DFT results

the gas-phase reaction Zn(iPr-amd)(C2H5) → Zn(C2H5) + iPr-amd, iPr-amd: N,N'-diisopropylacetamidinate
functional: rev-vdW-DF2//PBE0-D3(BJ)
remark: not checked against measurements
enthalpy of reaction at 298 K: 324.1 kJ/mol

Si(001)-(2×1) with H on the surrounding sites and one subsurface C atom right under the reaction site, reaction Cl* + H* → HCl(g) (recombinative desorption) at neighbouring atoms of two dimers in one row (Si-Cl and Si-H), 2.36 nm² simulation cell
functional: transition-state theory on rev-vdW-DF2//r2SCAN+rVV10
remark: r2SCAN+rVV10 missed its lab check on barriers; the products lie above the transition state; the saddle may be that of another motion
log10 of the rate constant in s⁻¹ at 400 °C: -7.0
log10 of the rate constant in s⁻¹ at 600 °C: -2.2
log10 of the rate constant in s⁻¹ at 800 °C: 0.7
log10 of the rate constant in s⁻¹ at 1000 °C: 2.8

an antiparallel bilayer of PtSe2 in AbC CbA stacking, under a vertical pressure of 1 GPa, sites lettered from the bottom, anions in capitals
functional: optB86b-vdW
remark: not checked against measurements; sensitive to the choice of valence shells
relative stacking energy (enthalpy) with AbC AcB set to zero: 195.88 meV per unit cell
interlayer spacing d (between the facing atomic planes): 3.564 Å

SiO$_{2}$ (amorphous, dried, strained and exposed Si, free OH: 1.4/nm²), surface O atom (bonded to 2 Si, and to Mo of the adsorbate; 0.8 Å below the adsorbate-free surface's top heavy atom; one of 2 alike) beside reacted Mo(NMe2)4 (split into C6H18MoN3 (on O) and C2H6N (on Si)), adsorbed at a surface density of 0.69 × 10¹⁴ per cm²
functional: PBEsol ΔSCF on r2SCAN+rVV10 geometries
remark: its lab check passed, but had no case like this; one small patch, and a learned potential made the glass; the surface is metastable, as it has a lower form; other products may be lower; less sure, as electrons probably drifted into a level that the hole pulls down
O 1s core-level binding energy (CLBE, from the surface's pre-adsorption vacuum level, aligned to one measured peak): 537.69 eV
O 1s binding energy shift relative to the substrate peak: -0.48 eV